Calculated properties

- Cs2KGaCl6 (F-43m): PBE+D4 (remark: doubtful: it includes the strain energy of another functional's geometry) mixing enthalpy with respect to Fm-3m Cs₃GaCl₆ and Fm-3m K₃GaCl₆ 37.03 meV per atom